[RPBE] Cl diffusion along the coincidence interface of Cu(111) with N-terminated wurtzite AlN(000-1), matched at 13:9 surface cells, rotated by 13.9°, AlN strained by -2.2% and -2.2% (remark: the same calculation in r2SCAN missed its lab check; an idealized interface; the cell's two interfaces act on each other across the thin layer): energy of the substitutional Cl above the most stable state of Cl there = 0.13 eV, energy of the pair of substitutional Cl and a vacancy on Cu sites above the most stable state of Cl there = 0.11 eV, energy of the Cl interstitial or interstitialcy above the most stable state of Cl there = 0.00 eV
[GGA-PBEsol] Cl migration along the N-terminated Ir(111)/TiN(111) coincidence interface, matched at 16:13 surface cells, rotated by 13.9°, TiN strained by 0.8% and 0.8% (remark: the same calculation in r2SCAN missed its lab check; an idealized interface): energy of the substitutional Cl above the most stable state of Cl there = 0.00 eV, energy of the pair of substitutional Cl and a vacancy on Ir sites above the most stable state of Cl there = 1.12 eV, energy of the Cl interstitial or interstitialcy above the most stable state of Cl there = 0.53 eV